ordered MoSe0.5Te1.5 (P3m1, no. 156), neutral V_Te center (site 2 of 3), supercell size: 24 atoms
functional: vdW-DF-cx
remark: doubtful
net spin magnetic moment per cell: 0.122 μ_B
largest single-site spin moment (m_max): 0.044 μ_B

MoSeTe, neutral Mo_Se center in a sheet, supercell size: 36 atoms
functional: DFT-PBEsol
net spin magnetic moment per cell: 2 μ_B

ordered CdS0.875Se0.125 (Cmmm, no. 65), As_S center (site 2 of 3), 1-in-14 replacement
functional: B3LYP
remark: doubtful
net spin magnetic moment per cell: 0.000 μ_B
largest single-site spin moment (m_max): 0.000 μ_B

B2PAs (P-4m2, no. 115), neutral V_B center, supercell size: 32 atoms
functional: DFT-PBEsol
remark: doubtful: the moment doesn't fit the electron count, so bands are partly filled on this k-mesh
net spin magnetic moment per cell: 1.138 μ_B
largest single-site spin moment (m_max): 0.096 μ_B

ordered Hf0.5Zr0.5SiO4 (I-4m2, no. 119), neutral V_Si center (site 1 of 2), supercell size: 36 atoms
functional: DFT-PBE
net spin magnetic moment per cell: 4 μ_B
largest single-site spin moment (m_max): 0.699 μ_B

Sr2H3I (P-3m1, no. 164), neutral V_I center, supercell size: 24 atoms
functional: DFT-PBE
net spin magnetic moment per cell: 0.972 μ_B
largest single-site spin moment (m_max): 0.019 μ_B

spinel CdGa2O4 (Fd-3m, no. 227), neutral Cd_Ga center, supercell size: 28 atoms
functional: DFT (LDA)
remark: doubtful: the moment doesn't fit the electron count, so bands are partly filled on this k-mesh
net spin magnetic moment per cell: 0.625 μ_B
largest single-site spin moment (m_max): 0.102 μ_B

BN (F-43m, no. 216), Si_B center, 1-in-27 replacement
functional: hybrid DFT (HSE06)
remark: doubtful
net spin magnetic moment per cell: 0.250 μ_B
largest single-site spin moment (m_max): 0.008 μ_B

Bi2InSbS2Te4, neutral Bi_S center (next to 3 Bi, 2 In and 1 Sb) in a sheet, supercell size: 20 atoms
functional: revPBE+D3(BJ)
remark: doubtful
net spin magnetic moment per cell: 0.005 μ_B
largest single-site spin moment (m_max): 0.001 μ_B

Zn3S2Se (Cm, no. 8), P_Se center (site 2 of 2), 1-in-6 replacement
functional: DFT (LDA)
remark: doubtful
net spin magnetic moment per cell: 0.000 μ_B
largest single-site spin moment (m_max): 0.000 μ_B

GeSiN2O (Cm), Bi substituting for Ge, 25% Bi
functional: revPBE
net spin magnetic moment per cell: 1 μ_B
largest single-site spin moment (m_max): 0.253 μ_B

IrCo2Ni3Al6 (I4/mmm), neutral Al-on-Ni antisite (14-fold site), 24-atom cell
functional: DFT-PBE
remark: doubtful
net spin magnetic moment per cell: 1.776 μ_B
largest single-site spin moment (m_max): 0.407 μ_B

ilmenite-type LiAsO3 (R-3), Ge substituting for As, 1 in 8
functional: DFT-PBEsol
net spin magnetic moment per cell: 0.991 μ_B
largest single-site spin moment (m_max): 0.096 μ_B

InGa3Al2N6 (P-4m2, no. 115), C_N center (site 3 of 3), dopant: C, 16.7%
functional: r²SCAN+D4
remark: doubtful
net spin magnetic moment per cell: 0.500 μ_B
largest single-site spin moment (m_max): 0.244 μ_B

In2Si2O7 (C2/m), neutral Si vacancy, 33-atom cell
functional: DFT-PBEsol
net spin magnetic moment per cell: 4 μ_B
largest single-site spin moment (m_max): 0.853 μ_B

ordered Cs3Cd0.5Zn0.5Br5 (I-42m, no. 121), neutral V_Br center (next to 8 Br and 6 Cs), supercell size: 36 atoms
functional: PBE+D3(BJ)
remark: doubtful
net spin magnetic moment per cell: 0.500 μ_B
largest single-site spin moment (m_max): 0.114 μ_B